First-principles data

- ThHgBa2S5 (space group Cmc21, no. 36): r2SCAN+rVV10 energy above the convex hull 20 meV atom⁻¹, cohesive energy of the solid 4.95 eV/atom, theoretical density 5.87 g/cm³, formation energy per atom including spin-orbit coupling -1.958 eV/atom
- BiLa7Sb2N2 (space group I4/mmm, no. 139): r2SCAN+rVV10 unscreened free-electron (Drude) plasma energy 3.27 eV, minimum Drude plasma frequency over polarization directions 1.61 eV, position of the lowest plasmon resonance 11.13 eV, αs (opaque sample) 54 %, T_lum (film thickness 10 nm) 53 %, width of the hyperbolic frequency range 0.00 eV
- Al2Ag3Sc (space group P63/mmc, no. 194): r2SCAN worst-axis resistivity scaling figure of merit ρ0 × λ 18.4 ×10⁻¹⁶ Ω m²
- ordered PtGe0.25Si0.75 (space group Pm, no. 6): r2SCAN interband ε2 at 3 eV 19, interband ε2 at 5 eV 11
- RuNiCaP2 (space group I-4m2, no. 119): r2SCAN modulus of elasticity in shear 74.7 GPa, Young's modulus 183 GPa, Poisson ratio 0.23, theoretical density 5.79 g/cm³, bulk modulus −V(∂P/∂V) 106 GPa, universal anisotropy 0.31
- AgSrSb2 (space group Pnma, no. 62): r2SCAN+rVV10 reflectance (λ = 450 nm) 30 %, reflectance (λ = 550 nm) 44 %, reflectance (λ = 633 nm) 39 %, reflectance (λ = 650 nm) 39 %
- C6H16Cl2P2Sn (space group P-1), 119Sn Mössbauer spectrum: r2SCAN+rVV10 Sn IS vs. CaSnO3 or SnO2 3.27 mm/s, Sn Mössbauer ΔEQ 1.94 mm/s, main component Vzz of the EFG tensor at Sn -22.4 ×10²¹ V/m², EFG asymmetry parameter η at the Sn site 0.52
- InCu2Sc2 (space group P4/mbm, no. 127): r2SCAN L* value 76, CIELAB a* 0.00, b* value -3, C* (CIELAB color) 3
- SnGa2Y2 (space group Cmmm, no. 65): r2SCAN reflectance (λ = 450 nm) 49 %, reflectance (λ = 550 nm) 49 %, reflectance (λ = 633 nm) 52 %, reflectance (λ = 650 nm) 52 %
- AgHg2Br5 (space group Cm): r2SCAN+rVV10 electron DOS mass mde 0.38 mₑ, effective density of states at the conduction band edge at 300 K 5.9e+18 per cm³, gap to the next-higher conduction band 1.00 eV, effective mass (holes) 1.3 mₑ, valence-band density-of-states effective mass 2.5 mₑ, effective valence band density of states (300 K) 9.8e+19 per cm³
- ordered Cs0.5Rb0.5TlCl2 (space group P2/m, no. 10): r2SCAN+rVV10 conduction-band effective mass 4° off the bc-plane normal 0.64 mₑ, effective electron mass m*e (⊥ to that direction) 0.47 mₑ
- Al2AuMn (space group P4/mmm, no. 123): r2SCAN average Bader volume of Mn 13.7 Å³, average Bader volume of Au 26.6 Å³, average Bader volume of Al 9.7 Å³